V$_3$AsN (space group Cmcm, orthorhombic), (110) surface plane, film thickness 8.8 Å
functional: HSEsol
average DOS within approximately ±0.2 eV of the Fermi level: 0.420 states/eV per atom

Hf$_3$N (space group R-3c, rhombohedral), Zr$_{\mathrm{Hf}}$ center, sublattice concentration 1/24
functional: r2SCAN+SOC
average DOS within approximately ±0.4 eV of the Fermi level: 0.601 states/eV per atom

LuLaO$_2$ (space group R-3m, rhombohedral), neutral H$_{\mathrm{i}}$ center, supercell of 28 atoms
functional: DFT-r2SCAN
average DOS within approximately ±0.4 eV of the Fermi level: 0.223 states/eV per atom

Y5Ir2Ga (space group Fmmm), Zn substituting for Ga, 1 in 4
functional: BEEF-vdW
average DOS within approximately ±0.4 eV of the Fermi level: 0.943 states/eV per atom

Ba$_2$SrTeO$_6$ (space group R-3, rhombohedral), Na$_{\mathrm{Ba}}$ center, sublattice concentration 1/8
functional: DFT-PBEsol
ΔE$_{sub}$: 4.82 eV

In5GaSb6 (space group C2)
functional: DFT-PBEsol
ΔH$_f$: -0.08 eV per atom

NbRhCo$_4$ (space group F-43m, cubic), neutral H$_{\mathrm{i}}$ center, pure-element reservoirs, 24-atom supercell
functional: DFT-r2SCAN
remark: doubtful: it includes the strain energy of another functional's geometry
formation energy: 0.52 eV

Ti$_2$V$_2$GaS$_8$ (space group Imm2, orthorhombic), Hf$_{\mathrm{Ti}}$ center, sublattice concentration 1/4
functional: HSEsol
remark: doubtful: the run may have ended in a false, metastable or unconverged electronic or spin state
M$_{tot}$ per cell: 4 μB
max. atomic spin moment m$_s$: 1.251 μB

Cu$_2$HgGeS$_3$Se (space group Cm, monoclinic)
functional: HISS
conduction-band effective mass: 0.15 m_e

α-tungsten diphosphide, N$_{\mathrm{P}}$ center (6-fold site), sublattice concentration 1/24
functional: optPBE-vdW
remark: doubtful: it includes the strain energy of another functional's geometry
ΔE$_{sub}$: 1.50 eV

MoPt$_3$Ni$_3$ (space group P6$_3$/m, hexagonal)
functional: DFT-PBEsol
average DOS within approximately ±0.4 eV of the Fermi level: 0.998 states/eV per atom

Cu2SnTe3 (space group Imm2), (100) surface, 4.3 Å film
functional: DFT-HSE06
electron affinity (EA): 4.06 eV